BePt4S5 (P-4m2, tetragonal), temperature: 300
functional: r2SCAN
maximum directional lattice thermal conductivity at 300 K from the Boltzmann transport equation with r2SCAN: 57.09 W m-1 K-1
isotope-pure κph at T = 300 K, averaged over directions (BTE, r2SCAN): 44.97 W m-1 K-1
four-phonon (4ph) share of scattering among the phonons responsible for heat transport at 300 K from the Peierls–Boltzmann equation in r2SCAN: 7.0 %
κ-weighted median phonon MFP (r2SCAN, BTE, 300 K): 145.5 nm
a-axis lattice thermal conductivity at 300 K (r2SCAN, phonon BTE): 57.09 W m-1 K-1
lattice contribution to the thermal conductivity along b at 300 K (Boltzmann transport, r2SCAN meta-GGA): 57.09 W m-1 K-1

Sc6MoO12 (R-3)
functional: r2SCAN
maximum directional lattice thermal conductivity at 300 K from the Boltzmann transport equation with r2SCAN: 5.77 W m-1 K-1

SnGeO4 (Cmmm, orthorhombic), temperature: 300, grain: 20
functional: r2SCAN
maximum directional lattice thermal conductivity at 300 K from the Boltzmann transport equation with r2SCAN: 38.97 W m-1 K-1
isotope-pure κph at T = 300 K, averaged over directions (BTE, r2SCAN): 34.72 W m-1 K-1
four-phonon (4ph) share of scattering among the phonons responsible for heat transport at 300 K from the Peierls–Boltzmann equation in r2SCAN: 3.5 %
κ-weighted median phonon MFP (r2SCAN, BTE, 300 K): 68.1 nm
a-axis lattice thermal conductivity at 300 K (r2SCAN, phonon BTE): 34.66 W m-1 K-1
lattice contribution to the thermal conductivity along b at 300 K (Boltzmann transport, r2SCAN meta-GGA): 26.58 W m-1 K-1

ZnGa2GeP4 (I-4, tetragonal), temperature: 300
functional: r2SCAN
maximum directional lattice thermal conductivity at 300 K from the Boltzmann transport equation with r2SCAN: 62.08 W m-1 K-1
isotope-pure κph at T = 300 K, averaged over directions (BTE, r2SCAN): 66.03 W m-1 K-1
four-phonon (4ph) share of scattering among the phonons responsible for heat transport at 300 K from the Peierls–Boltzmann equation in r2SCAN: 10.9 %
κ-weighted median phonon MFP (r2SCAN, BTE, 300 K): 595.3 nm
a-axis lattice thermal conductivity at 300 K (r2SCAN, phonon BTE): 62.08 W m-1 K-1
lattice contribution to the thermal conductivity along b at 300 K (Boltzmann transport, r2SCAN meta-GGA): 62.08 W m-1 K-1

AgGaSnSiP4 (P-42c)
functional: r2SCAN
maximum directional lattice thermal conductivity at 300 K from the Boltzmann transport equation with r2SCAN: 15.33 W m-1 K-1
proportion of κ_lat remaining with grain-boundary scattering in 50 nm grains at 300 K (r²SCAN meta-GGA): 22 %

Al2TiO5 (Pnma), temperature: 300
functional: r2SCAN
maximum directional lattice thermal conductivity at 300 K from the Boltzmann transport equation with r2SCAN: 14.15 W m-1 K-1
isotope-pure κph at T = 300 K, averaged over directions (BTE, r2SCAN): 13.22 W m-1 K-1
four-phonon (4ph) share of scattering among the phonons responsible for heat transport at 300 K from the Peierls–Boltzmann equation in r2SCAN: 6.0 %
κ-weighted median phonon MFP (r2SCAN, BTE, 300 K): 108.2 nm
a-axis lattice thermal conductivity at 300 K (r2SCAN, phonon BTE): 13.05 W m-1 K-1
lattice contribution to the thermal conductivity along b at 300 K (Boltzmann transport, r2SCAN meta-GGA): 14.15 W m-1 K-1
expt.: Al2TiO5 (orthorhombic, Cmcm): thermal conductivity = 2 W/(m K) (ceramic, 293 K)

Se5S (C2, monoclinic), temperature: 300
functional: r2SCAN+rVV10
maximum directional lattice thermal conductivity at 300 K from the Boltzmann transport equation with r2SCAN: 2.94 W m-1 K-1
isotope-pure κph at T = 300 K, averaged over directions (BTE, r2SCAN): 1.50 W m-1 K-1
four-phonon (4ph) share of scattering among the phonons responsible for heat transport at 300 K from the Peierls–Boltzmann equation in r2SCAN: 10.1 %
κ-weighted median phonon MFP (r2SCAN, BTE, 300 K): 10.4 nm
a-axis lattice thermal conductivity at 300 K (r2SCAN, phonon BTE): 0.80 W m-1 K-1
lattice contribution to the thermal conductivity along b at 300 K (Boltzmann transport, r2SCAN meta-GGA): 0.69 W m-1 K-1

NaTaSe2 (P6_3/mmc, hexagonal), temperature: 300
functional: r2SCAN
maximum directional lattice thermal conductivity at 300 K from the Boltzmann transport equation with r2SCAN: 10.95 W m-1 K-1
isotope-pure κph at T = 300 K, averaged over directions (BTE, r2SCAN): 8.59 W m-1 K-1
four-phonon (4ph) share of scattering among the phonons responsible for heat transport at 300 K from the Peierls–Boltzmann equation in r2SCAN: 6.3 %
κ-weighted median phonon MFP (r2SCAN, BTE, 300 K): 32.7 nm
a-axis lattice thermal conductivity at 300 K (r2SCAN, phonon BTE): 10.95 W m-1 K-1
lattice contribution to the thermal conductivity along b at 300 K (Boltzmann transport, r2SCAN meta-GGA): 10.95 W m-1 K-1

CuV3O8 (P-1, triclinic), temperature: 300
functional: r2SCAN
maximum directional lattice thermal conductivity at 300 K from the Boltzmann transport equation with r2SCAN: 5.69 W m-1 K-1
isotope-pure κph at T = 300 K, averaged over directions (BTE, r2SCAN): 3.44 W m-1 K-1
four-phonon (4ph) share of scattering among the phonons responsible for heat transport at 300 K from the Peierls–Boltzmann equation in r2SCAN: 15.3 %
κ-weighted median phonon MFP (r2SCAN, BTE, 300 K): 7.1 nm
a-axis lattice thermal conductivity at 300 K (r2SCAN, phonon BTE): 2.26 W m-1 K-1
lattice contribution to the thermal conductivity along b at 300 K (Boltzmann transport, r2SCAN meta-GGA): 5.68 W m-1 K-1

M-type yttrium orthotantalate
functional: r2SCAN
maximum directional lattice thermal conductivity at 300 K from the Boltzmann transport equation with r2SCAN: 6.47 W m-1 K-1

CsRb2VTe4 (Pnma, orthorhombic), temperature: 300
functional: r2SCAN+rVV10
maximum directional lattice thermal conductivity at 300 K from the Boltzmann transport equation with r2SCAN: 0.28 W m-1 K-1
isotope-pure κph at T = 300 K, averaged over directions (BTE, r2SCAN): 0.28 W m-1 K-1
four-phonon (4ph) share of scattering among the phonons responsible for heat transport at 300 K from the Peierls–Boltzmann equation in r2SCAN: 13.0 %
κ-weighted median phonon MFP (r2SCAN, BTE, 300 K): 10.6 nm
a-axis lattice thermal conductivity at 300 K (r2SCAN, phonon BTE): 0.27 W m-1 K-1
lattice contribution to the thermal conductivity along b at 300 K (Boltzmann transport, r2SCAN meta-GGA): 0.28 W m-1 K-1

Al2BiSb (I-42d)
functional: r2SCAN+rVV10
maximum directional lattice thermal conductivity at 300 K from the Boltzmann transport equation with r2SCAN: 19.00 W m-1 K-1